Computed values

Q: What does SCAN give for a neutral Ge-on-C antisite (site 1 of 3) in GeSi8C3 in Cm (36-atom cell, from the pure elements) (remark: doubtful: it includes the strain energy of another functional's geometry)?
A: The formation energy E$_f$ is -0.10 eV.